Crystal & System & Method & Remark & Quadrupole coupling C_Q of ⁷¹Ga [MHz] & Field-gradient asymmetry η \\
\hline
a-Ga-Zn-O (cation ratio Ga:Zn = 1:1) & Ga atom (neighbours O at 1.77, 1.82 and 1.88 Å; H at 1.60 Å; nearest metal Zn at 2.93 Å; 1.59 Å from the defect) at an O vacancy holding one H (charge +1; as H on metal; the missing O was bonded to 2 Ga and 1 Zn; nearest metals Ga at 1.6 Å, Ga at 2.0 Å, Zn at 2.5 Å, Zn at 3.1 Å and Zn at 3.3 Å) & LAK on r2SCAN geometries & such values missed their lab check; a learned potential made the glass; the sign means little, as η is near 1 & -12.9 & 0.94 \\